Computed values

non-crystalline Al₂O₃ with an areal fluorine density of 7.2 atoms nm⁻², reaction HfCl4 → HfCl3* + Cl*, 1.11 nm² supercell, gas pressure 10 Pa / transition-state theory on r2SCAN+rVV10 (remark: this method missed its lab check on sticking probabilities; an unconfirmed saddle; one patch of a glass that a learned potential made; the slab has a lower form; with estimated vibrations) / log10 of the backward rate constant (s⁻¹) at 250 °C 7.7
W(110) (clean surface), reaction Hf(OiPr)4 → C12H27HfO4* + H* (by C-H scission; Hf(OiPr)4 = tetraisopropoxohafnium) at a full inhibitor layer of butanethiol (bound by BuSH → C4H9* + S* + ½ H2; 2.7 per nm²), less one molecule per cell,, 1.48 nm² supercell, gas pressure 10 Pa / transition-state theory on r2SCAN+rVV10 (remark: not checked against measurements; a higher saddle may lie on the way; an unconfirmed saddle; no path to this product was searched; the inhibitors move aside, over an unknown barrier; with estimated vibrations) / log10 of the backward rate constant (s⁻¹) at 250 °C -0.8
Mo(110) (clean surface), reaction Mo(MeCp)(CO)2(NO) → O* + C8H7MoNO2* (Mo(MeCp)(CO)2(NO) = dicarbonyl(methylcyclopentadienyl)(nitrosyl)molybdenum) at a full inhibitor layer of acetylacetone (enol) (bound by Hacac → C5H7O2* + ½ H2; 3.3 per nm²), 1.54 nm² supercell, gas pressure 10 Pa / transition-state theory on rev-vdW-DF2//r2SCAN+rVV10 (remark: not checked against measurements; a higher saddle may lie on the way; a spectator ligand has slipped on or left its metal; the inhibitors move aside, over an unknown barrier; with estimated vibrations) / log10 of the backward rate constant (s⁻¹) at 250 °C -11.5
amorphous HfO2 with 6.7 OH per nm², reaction O-H* + HfCpCl3 → O-HfCl3* + CpH (HfCpCl3 = trichloro(cyclopentadienyl)hafnium) at a full inhibitor layer of bis(dimethylamino)dimethylsilane (bound by SiMe2(NMe2)2 + H* → SiC4H12N* + C2H7N; 1.7 per nm²), less one molecule per cell,, 1.19 nm² cell, gas at 10 Pa / transition-state theory on optB88-vdW//r2SCAN+rVV10 (remark: not checked against measurements; a higher saddle may lie on the way; an unconfirmed saddle; includes a rearrangement of the surface; one patch of a glass that a learned potential made; other bonds change too; with estimated vibrations) / log10 of the backward rate constant (s⁻¹) at 250 °C 3.7